Computed values

| crystal | space group | case | theory | remark | result |
|---|---|---|---|---|---|
| Na₂RbCsSe₂ | P4mm | - | HSE06 | - | computed largest spacing between adjacent energy levels near the Fermi level 2.903 eV; computed ε(lowest unoccupied) − ε(highest occupied) 2.903 eV |
| AlPd₁₂Sc₃ | P4/mmm | Cu_Pd center (site 2 of 5), 1 out of 24 | r2SCAN | - | density of states N(E) averaged over approximately E_F ± 0.4 eV 0.572 states/eV per atom |
| Ir₃La₈ | R-3 | (0001) surface, film thickness 8.1 Å | BLYP | doubtful: it includes the strain energy of another functional's geometry | E_surf 0.68 J/m² |
| Ag₃AsS₄ | Pmn2₁ | (100) surface, film thickness 15.5 Å | HISS | - | IP 6.76 eV |
| C₃N₂H₄I | C2/m | - | rVV10 | - | effective mass of electrons 1.63 mₑ |
| VWZr₂C₄ | R3m | (11-20) surface, film thickness 7.9 Å | N12 | - | density of states N(E) averaged over approximately E_F ± 0.2 eV 0.408 states/eV per atom |
| Ti₃Cu₂O₈ | C2/m | Zr_Ti center (site 1 of 2), 1 out of 6 | HSE06 | not the ground state; doubtful: it includes the strain energy of another functional's geometry | substitutional energy -0.33 eV |
| Au3Ag4In2 | C2/m | - | PBEsol | - | Debye temperature from elastic constants 185.4 K |